Relaxed structures from a DFT study of a Ge vacancy near the interface of SiO2 on Ge(001)

They can include metastable forms and reference structures, such as a clean host or a free molecule. Learned potentials proposed many of the starting structures, and made any amorphous part.

A periodic cell (Ge95H4O71Si30, charge -3, net moment 1 μB), relaxed in r2SCAN:
200
Lattice="11.3532 0 0 0 11.3532 0 -0.0758 -0.4005 28.642" pbc="T T T"
O 11.316 5.692 0.374
O 5.634 11.206 0.384
Ge 9.793 10.116 0.699
Ge 6.923 6.857 0.802
Ge 10.256 4.372 0.916
Ge 6.66 1.118 1.098
Ge 1.962 1.837 1.135
Ge 3.609 3.676 1.081
Ge 4.492 10.047 1.085
Ge 1.109 6.783 1.185
Ge 8.405 5.464 2.186
Ge 11.147 8.58 2.195
Ge 0.028 2.736 2.348
Ge 5.646 8.331 2.339
Ge 8.426 11.302 2.324
Ge 5.418 2.727 2.419
Ge 2.835 11.292 2.415
Ge 2.678 5.45 2.471
Ge 9.8 7.017 3.614
Ge 9.876 1.339 3.736
Ge 7.008 4.101 3.698
Ge 4.172 6.932 3.736
Ge 1.306 9.845 3.693
Ge 7.077 9.783 3.75
Ge 4.175 1.273 3.95
Ge 1.291 4.115 3.944
Ge 2.717 8.377 5.116
Ge 11.321 -0.064 5.185
Ge 8.489 2.788 5.175
Ge 5.607 5.522 5.152
Ge 11.13 5.566 5.184
Ge 8.468 8.368 5.167
Ge 5.659 11.193 5.226
Ge 2.672 2.645 5.351
Ge 7.111 1.285 6.586
Ge 4.168 4.129 6.608
Ge 1.317 6.936 6.558
Ge 7.03 6.945 6.554
Ge 4.154 9.779 6.553
Ge 9.874 9.832 6.564
Ge 10.034 3.974 6.726
Ge 1.123 1.411 6.826
Ge 8.481 5.495 7.94
Ge 5.629 2.694 7.976
Ge 2.653 5.449 8.039
Ge 5.595 8.359 7.968
Ge 11.288 8.394 7.98
Ge 2.719 11.233 7.967
Ge 8.59 -0.027 8.057
Ge 10.258 1.639 9.034
Ge 1.041 3.797 9.121
Ge 4.158 6.92 9.339
Ge 7.051 9.825 9.312
Ge 4.178 1.268 9.386
Ge 7.064 4.115 9.394
Ge 9.861 6.938 9.391
Ge 1.342 9.815 9.42
Ge 11.235 -0.001 10.687
Ge 8.567 2.632 10.662
Ge 2.704 2.726 10.714
Ge -0.013 5.458 10.706
Ge 5.596 5.525 10.774
Ge 2.795 8.369 10.768
Ge 8.425 8.403 10.77
Ge 5.625 11.193 10.774
Ge 7.093 1.278 12.12
Ge 1.36 6.947 12.125
Ge 9.843 9.907 12.116
Ge 1.365 1.268 12.2
Ge 4.186 4.062 12.151
Ge 9.881 4.08 12.151
Ge 7 6.971 12.191
Ge 4.19 9.79 12.21
Ge 11.3 8.492 13.436
Ge 5.668 2.648 13.544
Ge 2.794 5.515 13.538
Ge 8.447 5.503 13.524
Ge 2.747 -0.167 13.645
Ge 11.291 2.676 13.645
Ge 8.412 -0.119 13.653
Ge 5.572 8.369 13.664
Ge 9.926 6.994 14.762
Ge 4.2 1.275 14.993
Ge 7.08 4.061 14.97
Ge 1.329 4.2 15.018
Ge 9.861 1.262 15.119
Ge 4.13 6.934 15.059
Ge 1.339 9.743 15.071
Ge 6.978 9.787 15.104
Ge 0.375 6.171 16.158
Ge 8.702 8.46 16.23
Ge 3.049 3.009 16.253
Ge 5.478 5.294 16.306
Ge 2.231 7.838 16.312
Ge 8.804 3.049 16.39
Ge 5.534 -0.112 16.496
Ge 11.012 10.898 16.478
H 9.879 4.122 16.576
O 4.218 4.189 16.906
O 9.929 9.552 16.867
O 6.638 0.963 17.39
O 10.871 6.068 17.748
O 8.26 7.639 17.742
O 2.447 2.335 17.811
O 6.423 5.687 17.791
H 2.513 8.158 17.782
O 4.585 10.461 17.829
O 8.393 2.709 18.11
O 5.699 8.117 18.122
O 11.283 -0.023 18.211
Si 6.923 7.087 18.426
Si 7.066 1.937 18.599
O 1.303 4.538 18.73
Si 5.155 9.407 18.915
O 5.901 2.982 18.983
Si 2.225 3.272 19.092
Si 0.16 5.596 19.138
O 8.931 10.564 19.344
Si 10.537 10.728 19.509
O 3.572 3.89 19.714
O 6.376 10.023 19.759
O 0.822 6.87 19.899
O 11.053 9.248 19.914
O 7.303 1.119 19.975
O 7.245 7.032 20.044
O 4.043 8.9 19.966
Si 5.098 3.726 20.138
O 10.418 4.896 20.093
Si 7.622 10.913 20.209
O 1.561 2.42 20.305
O 5.603 5.204 20.477
O 10.824 0.367 20.764
Si 0.497 8.181 20.783
Si 6.883 5.892 21.141
O 9.543 2.637 21.205
Si 9.585 4.252 21.305
O 8.085 4.823 21.262
Si 3.401 8.398 21.348
O 1.859 8.878 21.327
O 3.375 6.77 21.463
O 5.172 2.958 21.571
Si 1.608 2.902 21.85
O 1.667 4.549 21.827
O 7.857 10.648 21.783
Si 10.431 1.454 21.879
O 11.067 7.665 22.116
Si 2.674 5.684 22.451
O 0.364 2.167 22.552
O 6.489 6.398 22.643
O 4.194 9.066 22.594
O 2.894 2.415 22.684
O 10.312 4.608 22.715
Si 4.263 3.253 22.877
O 9.655 0.697 23.083
O 3.876 4.816 23.12
Si 8.171 0.074 23.163
O 7.156 1.31 23.392
O 1.785 6.567 23.479
O 4.856 0.126 23.561
Si 0.378 7.386 23.576
Si 4.352 9.987 23.919
O 5.059 2.701 24.148
O 8.332 5.36 24.121
Si 5.783 1.264 24.239
Si 9.912 5.132 24.187
Si 7.062 6.329 24.172
O 0.632 8.822 24.254
O 7.963 10.376 24.366
O 10.706 6.513 24.461
O 7.549 7.813 24.553
O 2.909 10.153 24.604
O 5.496 9.372 24.895
Si 7.099 9.246 25.139
Si 1.633 9.483 25.329
O 10.202 4.097 25.394
O 6.124 5.732 25.369
O 6.08 0.993 25.808
O 8.288 2.409 26.078
O 0.808 10.577 26.191
O 2.204 8.304 26.272
Si 9.192 3.661 26.598
H 9.667 8.027 26.652
O 7.497 9.312 26.705
Si 6.858 2.047 26.778
O 5.995 3.437 26.798
Si 6.521 4.976 26.783
O 8.153 4.894 26.898
Si 8.639 8.536 27.594
Si 0.774 10.851 27.805
O 9.942 3.237 27.945
Si 2.422 8.346 27.877
O 1.633 0.833 28.088
O 5.913 5.733 28.077
O 7.157 1.482 28.235
O 3.92 8.821 28.219
H 3.885 3.616 28.28
O 10.678 -0.349 28.487
O 2.051 6.905 28.454
O 8.02 7.341 28.455
O 1.419 9.498 28.471

A periodic cell (Ge95H4O71Si30, charge -2), relaxed in r2SCAN:
200
Lattice="11.3532 0 0 0 11.3532 0 -0.0758 -0.4005 28.642" pbc="T T T"
O 11.307 5.703 0.382
O 5.62 11.211 0.38
Ge 9.798 10.117 0.666
Ge 6.909 6.859 0.8
Ge 10.25 4.376 0.909
Ge 6.653 1.118 1.087
Ge 1.964 1.843 1.123
Ge 3.62 3.68 1.073
Ge 4.486 10.046 1.077
Ge 1.111 6.79 1.176
Ge 8.397 5.465 2.182
Ge 11.144 8.587 2.185
Ge 0.026 2.737 2.336
Ge 5.637 8.331 2.339
Ge 8.42 11.288 2.298
Ge 5.414 2.722 2.424
Ge 2.827 11.296 2.409
Ge 2.687 5.458 2.454
Ge 9.784 7.03 3.598
Ge 9.864 1.33 3.704
Ge 7 4.11 3.692
Ge 4.168 6.938 3.734
Ge 1.306 9.846 3.685
Ge 7.071 9.783 3.737
Ge 4.168 1.266 3.947
Ge 1.296 4.125 3.919
Ge 2.711 8.383 5.119
Ge 11.291 -0.071 5.17
Ge 8.475 2.767 5.156
Ge 5.6 5.521 5.155
Ge 11.147 5.591 5.161
Ge 8.465 8.371 5.166
Ge 5.656 11.195 5.231
Ge 2.672 2.67 5.343
Ge 7.031 6.943 6.542
Ge 4.144 9.79 6.549
Ge 7.109 1.28 6.59
Ge 10.018 3.998 6.649
Ge 4.166 4.136 6.616
Ge 1.32 6.942 6.563
Ge 9.863 9.831 6.569
Ge 1.115 1.408 6.773
Ge 2.7 -0.103 7.998
Ge 5.628 2.693 7.976
Ge 2.654 5.455 8.049
Ge 8.496 5.49 7.962
Ge 5.594 8.362 7.983
Ge 11.288 8.397 7.982
Ge 8.585 -0.03 8.067
Ge 10.264 1.617 9.043
Ge 1.052 3.801 9.129
Ge 4.164 6.918 9.344
Ge 7.053 9.823 9.316
Ge 4.179 1.279 9.394
Ge 7.07 4.105 9.392
Ge 9.873 6.94 9.399
Ge 1.335 9.813 9.432
Ge 11.232 -0.007 10.713
Ge 8.578 2.634 10.677
Ge 2.708 2.735 10.734
Ge -0.001 5.463 10.724
Ge 5.607 5.524 10.783
Ge 2.805 8.37 10.778
Ge 8.426 8.402 10.78
Ge 5.626 11.191 10.783
Ge 7.101 1.272 12.123
Ge 1.371 6.95 12.138
Ge 9.843 9.899 12.132
Ge 1.368 1.27 12.211
Ge 4.197 4.064 12.163
Ge 9.896 4.078 12.16
Ge 7.006 6.97 12.198
Ge 4.194 9.791 12.219
Ge 8.453 5.502 13.531
Ge 11.306 8.491 13.452
Ge 5.678 2.645 13.554
Ge 2.806 5.518 13.552
Ge 2.753 -0.167 13.656
Ge 8.414 -0.121 13.666
Ge 11.298 2.677 13.664
Ge 5.578 8.369 13.675
Ge 9.934 6.989 14.768
Ge 4.209 1.272 15
Ge 7.088 4.059 14.974
Ge 1.339 4.202 15.028
Ge 9.86 1.264 15.13
Ge 4.137 6.937 15.071
Ge 1.345 9.747 15.082
Ge 6.983 9.785 15.112
Ge 0.381 6.171 16.17
Ge 8.709 8.456 16.237
Ge 3.057 3.007 16.264
Ge 5.488 5.295 16.31
Ge 2.237 7.842 16.325
Ge 8.805 3.052 16.405
Ge 5.54 -0.117 16.505
Ge 11.016 10.902 16.488
H 9.883 4.122 16.584
O 4.227 4.191 16.903
O 9.942 9.547 16.856
O 6.645 0.964 17.383
O 10.869 6.062 17.747
O 8.272 7.643 17.746
O 2.451 2.33 17.813
O 6.449 5.683 17.779
H 2.52 8.162 17.792
O 4.594 10.447 17.826
O 8.385 2.712 18.117
O 5.708 8.104 18.122
O 11.281 -0.016 18.213
Si 6.937 7.082 18.43
Si 7.06 1.934 18.604
O 1.287 4.521 18.726
Si 5.162 9.395 18.918
O 5.888 2.972 18.98
Si 2.22 3.265 19.098
Si 0.154 5.588 19.143
O 8.935 10.565 19.345
Si 10.54 10.725 19.515
O 3.566 3.897 19.706
O 6.383 10.011 19.76
O 0.823 6.862 19.896
O 11.06 9.241 19.896
O 7.296 1.111 19.975
O 7.264 7.019 20.042
O 4.045 8.888 19.959
Si 5.091 3.727 20.134
O 10.404 4.896 20.092
Si 7.625 10.907 20.213
O 1.565 2.411 20.311
O 5.603 5.206 20.455
O 10.832 0.353 20.774
Si 0.498 8.178 20.775
Si 6.884 5.879 21.135
O 9.551 2.625 21.199
Si 9.58 4.24 21.304
O 8.075 4.799 21.264
Si 3.401 8.394 21.345
O 1.859 8.875 21.319
O 3.373 6.767 21.464
O 5.167 2.967 21.569
O 1.666 4.545 21.827
O 7.86 10.645 21.787
Si 10.437 1.446 21.884
Si 1.61 2.897 21.857
O 11.062 7.669 22.107
Si 2.67 5.683 22.452
O 0.367 2.162 22.558
O 6.482 6.387 22.633
O 4.194 9.069 22.587
O 2.896 2.414 22.691
O 10.306 4.6 22.713
Si 4.262 3.258 22.88
O 9.659 0.692 23.089
O 3.872 4.819 23.126
Si 8.174 0.072 23.167
O 7.16 1.309 23.396
O 1.776 6.568 23.475
O 4.856 0.13 23.559
Si 0.37 7.388 23.568
Si 4.349 9.991 23.91
O 5.067 2.708 24.146
O 8.324 5.355 24.121
Si 5.784 1.267 24.236
Si 9.907 5.134 24.181
Si 7.056 6.326 24.16
O 0.623 8.823 24.251
O 7.962 10.377 24.374
O 10.695 6.518 24.451
O 7.542 7.812 24.533
O 2.903 10.159 24.593
O 5.489 9.373 24.892
Si 7.092 9.241 25.128
Si 1.629 9.488 25.316
O 10.199 4.107 25.397
O 6.118 5.739 25.363
O 6.074 1.001 25.81
O 8.279 2.423 26.082
O 0.806 10.58 26.187
O 2.204 8.312 26.264
Si 9.185 3.674 26.595
H 9.646 7.968 26.642
O 7.487 9.285 26.7
Si 6.848 2.058 26.774
O 5.986 3.449 26.806
Si 6.515 4.987 26.774
O 8.147 4.908 26.905
Si 8.636 8.516 27.578
Si 0.78 10.858 27.795
O 9.933 3.245 27.945
Si 2.419 8.351 27.865
O 1.642 0.839 28.082
O 5.91 5.756 28.067
O 7.145 1.495 28.236
O 3.918 8.814 28.22
H 3.91 3.616 28.276
O 2.041 6.91 28.444
O 10.691 -0.335 28.496
O 8.03 7.369 28.514
O 1.424 9.505 28.469

A periodic cell (Ge95H4O71Si30, charge -1, net moment 1 μB), relaxed in r2SCAN:
200
Lattice="11.3532 0 0 0 11.3532 0 -0.0758 -0.4005 28.642" pbc="T T T"
O 11.33 5.727 0.391
O 5.649 11.233 0.398
Ge 9.833 10.132 0.652
Ge 6.921 6.88 0.816
Ge 10.271 4.402 0.909
Ge 6.694 1.137 1.079
Ge 2 1.87 1.126
Ge 3.648 3.713 1.074
Ge 4.507 10.076 1.094
Ge 1.145 6.806 1.178
Ge 8.419 5.485 2.192
Ge 11.177 8.599 2.184
Ge 0.06 2.766 2.328
Ge 5.644 8.347 2.346
Ge 8.45 11.291 2.296
Ge 2.858 -0.012 2.435
Ge 5.459 2.755 2.406
Ge 2.715 5.482 2.471
Ge 9.815 7.05 3.602
Ge 9.899 1.352 3.679
Ge 7.008 4.136 3.708
Ge 7.092 9.797 3.729
Ge 1.327 9.861 3.677
Ge 4.191 6.958 3.759
Ge 1.321 4.139 3.926
Ge 4.224 1.336 3.953
Ge 8.462 2.747 5.126
Ge 2.724 8.387 5.138
Ge 11.311 11.28 5.136
Ge 5.593 5.544 5.208
Ge 11.239 5.66 5.171
Ge 8.473 8.377 5.16
Ge 5.66 11.196 5.215
Ge 2.788 2.8 5.368
Ge 9.899 9.821 6.525
Ge 1.324 1.321 6.625
Ge 7.073 1.308 6.562
Ge 9.863 4.17 6.56
Ge 1.409 6.927 6.644
Ge 7.022 6.996 6.568
Ge 4.189 9.77 6.562
Ge 4.125 4.321 6.814
Ge 5.622 2.731 8.02
Ge 11.326 2.814 8.026
Ge 8.436 5.564 7.978
Ge 5.546 8.316 8.013
Ge 11.308 8.394 8.008
Ge 2.772 11.217 7.967
Ge 8.476 11.222 8.002
Ge 3.984 6.674 9.029
Ge 1.622 4.364 9.072
Ge 9.906 1.325 9.335
Ge 7.003 9.777 9.334
Ge 4.19 1.279 9.394
Ge 7.057 4.133 9.421
Ge 9.875 6.959 9.406
Ge 1.371 9.811 9.408
Ge 2.72 2.754 10.709
Ge 0.031 5.487 10.7
Ge 5.54 5.572 10.707
Ge 2.837 8.281 10.657
Ge 11.294 -0.072 10.789
Ge 8.489 2.681 10.793
Ge 8.417 8.396 10.792
Ge 5.61 11.181 10.791
Ge 4.211 4.082 12.142
Ge 1.388 6.973 12.116
Ge 1.38 1.314 12.216
Ge 7.049 1.251 12.17
Ge 9.943 4.091 12.16
Ge 6.973 6.958 12.177
Ge 4.174 9.734 12.171
Ge 9.826 9.879 12.153
Ge 2.805 5.524 13.538
Ge 8.456 5.504 13.501
Ge 11.309 8.483 13.458
Ge 2.751 -0.188 13.618
Ge 5.647 2.65 13.574
Ge 8.411 -0.122 13.685
Ge 11.305 2.685 13.683
Ge 5.569 8.364 13.664
Ge 9.93 6.98 14.763
Ge 4.184 1.253 14.995
Ge 7.092 4.067 14.957
Ge 1.35 4.216 15.031
Ge 9.858 1.271 15.133
Ge 4.134 6.935 15.069
Ge 1.346 9.749 15.073
Ge 6.972 9.778 15.109
Ge 0.38 6.175 16.176
Ge 8.702 8.452 16.229
Ge 3.053 2.998 16.265
Ge 5.494 5.296 16.304
Ge 2.238 7.845 16.323
Ge 8.799 3.064 16.399
Ge 5.538 -0.113 16.503
Ge 11.014 10.901 16.48
H 9.88 4.132 16.568
O 9.933 9.552 16.833
O 4.255 4.16 16.874
O 6.633 0.989 17.358
O 10.87 6.068 17.748
O 8.272 7.637 17.733
O 2.45 2.337 17.815
O 6.45 5.679 17.772
H 2.521 8.175 17.787
O 4.6 10.445 17.818
O 8.382 2.719 18.103
O 5.708 8.099 18.11
O 11.297 -0.019 18.194
Si 6.937 7.079 18.427
Si 7.054 1.943 18.595
O 1.282 4.522 18.72
Si 5.176 9.394 18.911
O 5.891 2.984 18.979
Si 2.229 3.28 19.101
Si 0.16 5.597 19.148
O 8.957 10.582 19.337
Si 10.562 10.736 19.51
O 3.577 3.935 19.676
O 6.413 10.006 19.728
O 0.834 6.873 19.89
O 11.08 9.253 19.888
O 7.297 1.111 19.956
O 7.271 7.023 20.036
O 4.065 8.898 19.962
Si 5.092 3.742 20.132
O 10.411 4.909 20.096
Si 7.64 10.911 20.201
O 1.602 2.422 20.323
O 5.615 5.215 20.46
O 10.861 0.377 20.755
Si 0.516 8.191 20.773
Si 6.896 5.888 21.139
O 9.561 2.635 21.197
Si 9.59 4.25 21.31
O 8.086 4.809 21.269
Si 3.418 8.409 21.349
O 1.877 8.89 21.314
O 3.391 6.783 21.47
O 5.15 2.973 21.561
O 1.686 4.56 21.828
O 7.864 10.653 21.776
Si 10.454 1.457 21.875
Si 1.628 2.912 21.869
O 11.081 7.69 22.108
Si 2.687 5.699 22.458
O 0.377 2.178 22.556
O 6.497 6.398 22.637
O 4.21 9.088 22.589
O 2.901 2.433 22.725
O 10.32 4.61 22.717
Si 4.272 3.273 22.889
O 9.678 0.687 23.071
O 3.889 4.837 23.134
Si 8.191 0.078 23.154
O 7.185 1.32 23.392
O 1.791 6.584 23.479
O 4.877 0.147 23.566
Si 0.386 7.408 23.569
Si 4.369 10.008 23.914
O 5.099 2.728 24.144
O 8.338 5.359 24.131
Si 5.81 1.285 24.234
Si 9.924 5.152 24.183
Si 7.073 6.335 24.163
O 0.642 8.839 24.263
O 10.704 6.541 24.448
O 7.981 10.385 24.366
O 7.562 7.82 24.537
O 2.925 10.176 24.602
O 5.509 9.387 24.895
Si 7.112 9.251 25.121
Si 1.652 9.504 25.322
O 10.226 4.138 25.409
O 6.139 5.752 25.375
O 6.104 1.024 25.81
O 8.306 2.453 26.084
O 0.83 10.594 26.204
O 2.229 8.332 26.277
Si 9.21 3.704 26.6
H 9.651 7.926 26.654
O 7.516 9.295 26.696
Si 6.878 2.078 26.773
O 6.014 3.467 26.831
Si 6.54 5.006 26.785
O 8.172 4.936 26.925
Si 8.654 8.52 27.573
Si 0.816 10.875 27.808
Si 2.449 8.373 27.875
O 9.954 3.267 27.955
O 1.683 0.855 28.093
O 5.937 5.781 28.079
O 7.188 1.502 28.232
O 3.944 8.847 28.237
H 3.932 3.661 28.28
O 10.734 -0.306 28.529
O 2.082 6.929 28.458
O 1.45 9.521 28.49
O 8.041 7.433 28.576

A periodic cell (Ge95H4O71Si30, charge -1, net moment 1 μB), relaxed in r2SCAN:
200
Lattice="11.3532 0 0 0 11.3532 0 -0.0758 -0.4005 28.642" pbc="T T T"
O 0.002 5.709 0.386
O 5.66 11.227 0.391
Ge 9.833 10.124 0.663
Ge 6.943 6.868 0.816
Ge 10.287 4.39 0.902
Ge 6.705 1.13 1.08
Ge 2.014 1.858 1.116
Ge 3.66 3.71 1.077
Ge 4.52 10.06 1.07
Ge 1.15 6.801 1.183
Ge 8.441 5.473 2.181
Ge 11.181 8.592 2.185
Ge 0.067 2.751 2.321
Ge 5.663 8.345 2.336
Ge 8.455 11.29 2.305
Ge 5.471 2.742 2.4
Ge 2.867 11.309 2.397
Ge 2.721 5.48 2.473
Ge 9.822 7.036 3.607
Ge 9.911 1.345 3.694
Ge 7.039 4.128 3.694
Ge 7.103 9.787 3.742
Ge 1.338 9.861 3.676
Ge 4.201 6.968 3.75
Ge 4.228 1.287 3.914
Ge 1.333 4.122 3.915
Ge 8.472 2.734 5.138
Ge 5.644 5.556 5.147
Ge 11.231 5.634 5.146
Ge 2.757 8.434 5.129
Ge 11.313 11.268 5.144
Ge 8.486 8.377 5.168
Ge 5.679 11.196 5.217
Ge 2.783 2.706 5.292
Ge 1.341 1.293 6.646
Ge 7.081 1.299 6.594
Ge 4.237 4.16 6.614
Ge 9.858 4.188 6.572
Ge 1.342 7.013 6.564
Ge 7.04 6.979 6.57
Ge 4.182 9.835 6.604
Ge 9.903 9.821 6.562
Ge 5.621 2.703 8.038
Ge 11.32 2.782 8.023
Ge 2.757 5.558 7.999
Ge 8.442 5.564 8.014
Ge 5.597 8.38 7.985
Ge 11.318 8.428 8.024
Ge 8.495 11.239 8.008
Ge 2.799 -0.053 8.094
Ge 9.923 1.311 9.401
Ge 7.034 4.151 9.428
Ge 4.211 6.952 9.403
Ge 9.877 6.981 9.404
Ge 7.012 9.82 9.368
Ge 1.5 4.057 9.5
Ge 1.354 9.86 9.46
Ge 4.118 1.479 9.587
Ge 5.578 -0.126 10.845
Ge 8.467 2.692 10.797
Ge 11.323 5.511 10.824
Ge 2.798 8.393 10.796
Ge 0.01 0.002 10.897
Ge 5.532 5.464 10.864
Ge 8.42 8.405 10.85
Ge 3.965 3.784 11.876
Ge 1.636 1.532 12.036
Ge 7.061 1.243 12.205
Ge 9.911 4.057 12.228
Ge 6.975 6.944 12.208
Ge 1.384 6.972 12.186
Ge 9.848 9.903 12.168
Ge 4.165 9.803 12.273
Ge 5.568 2.637 13.523
Ge 2.797 5.396 13.468
Ge 11.297 8.486 13.512
Ge 2.67 -0.127 13.633
Ge -0.004 2.596 13.638
Ge 8.429 5.487 13.557
Ge 8.415 -0.14 13.723
Ge 5.565 8.351 13.685
Ge 9.919 6.962 14.788
Ge 7.036 4.013 14.946
Ge 4.174 1.238 15.002
Ge 1.317 4.165 15.009
Ge 4.125 6.856 15.001
Ge 9.883 1.252 15.14
Ge 1.37 9.735 15.114
Ge 6.963 9.759 15.134
Ge 0.38 6.134 16.167
Ge 3.041 2.985 16.271
Ge 5.475 5.266 16.307
Ge 2.253 7.778 16.297
Ge 8.7 8.434 16.258
Ge 8.778 3.031 16.387
Ge 5.524 -0.123 16.521
H 9.811 4.15 16.537
Ge 11.018 10.877 16.505
O 4.209 4.174 16.903
O 9.923 9.538 16.862
O 6.638 0.956 17.382
O 10.875 6.041 17.744
O 2.436 2.318 17.82
O 6.427 5.674 17.772
O 8.268 7.613 17.757
H 2.601 8.042 17.763
O 4.583 10.44 17.837
O 8.373 2.712 18.103
O 5.707 8.104 18.115
O 11.28 -0.027 18.219
Si 6.92 7.067 18.434
Si 7.056 1.926 18.606
O 1.299 4.519 18.727
Si 5.163 9.387 18.926
O 5.885 2.959 18.987
Si 2.219 3.256 19.108
Si 0.162 5.58 19.147
O 8.941 10.551 19.357
Si 10.545 10.72 19.529
O 3.569 3.879 19.713
O 6.388 10.009 19.756
O 0.825 6.861 19.891
O 11.072 9.239 19.904
O 7.309 1.104 19.973
O 7.242 7.011 20.046
O 4.055 8.875 19.972
Si 5.091 3.709 20.149
O 10.414 4.885 20.093
Si 7.63 10.9 20.219
O 1.561 2.408 20.323
O 5.605 5.187 20.468
O 10.837 0.357 20.778
Si 0.509 8.173 20.781
Si 6.882 5.869 21.144
O 9.551 2.624 21.214
Si 9.587 4.239 21.31
O 8.085 4.804 21.268
O 1.87 8.868 21.327
Si 3.41 8.386 21.359
O 3.383 6.761 21.48
O 5.169 2.951 21.584
O 1.675 4.541 21.838
O 7.855 10.642 21.795
Si 10.442 1.445 21.894
Si 1.614 2.894 21.87
O 11.074 7.666 22.113
Si 2.678 5.676 22.467
O 0.368 2.162 22.572
O 6.487 6.375 22.646
O 4.202 9.065 22.601
O 2.898 2.408 22.706
O 10.318 4.608 22.716
Si 4.265 3.248 22.896
O 9.666 0.681 23.095
O 3.879 4.811 23.142
Si 8.18 0.067 23.173
O 7.172 1.307 23.411
O 1.783 6.563 23.49
O 4.872 0.123 23.582
Si 0.38 7.389 23.574
Si 4.362 9.984 23.925
O 8.334 5.34 24.137
O 5.073 2.703 24.164
Si 9.921 5.139 24.183
Si 7.068 6.314 24.169
Si 5.797 1.266 24.251
O 0.634 8.823 24.263
O 7.97 10.37 24.382
O 10.696 6.529 24.458
O 7.555 7.8 24.546
O 2.919 10.155 24.615
O 5.501 9.362 24.908
Si 7.104 9.23 25.132
Si 1.642 9.484 25.325
O 10.229 4.12 25.405
O 6.137 5.73 25.384
O 6.1 1.007 25.826
O 8.309 2.438 26.082
O 0.82 10.573 26.209
O 2.213 8.308 26.28
Si 9.215 3.687 26.596
H 9.669 7.941 26.654
O 7.509 9.27 26.708
Si 6.886 2.06 26.779
O 6.022 3.449 26.849
Si 6.547 4.989 26.792
O 8.179 4.919 26.929
Si 8.663 8.511 27.577
Si 0.82 10.863 27.811
Si 2.457 8.361 27.872
O 9.964 3.254 27.95
O 1.684 0.848 28.084
O 5.949 5.769 28.087
O 7.217 1.482 28.234
O 3.959 8.834 28.212
H 3.939 3.67 28.285
O 10.745 -0.318 28.545
O 2.104 6.922 28.477
O 1.466 9.513 28.493
O 8.074 7.404 28.574
